{"compound": "tetragonal Sr2Li3Al4Si", "space_group": "No. 115", "method": "GGA-PBEsol", "calculated band gap [eV]": 0.0}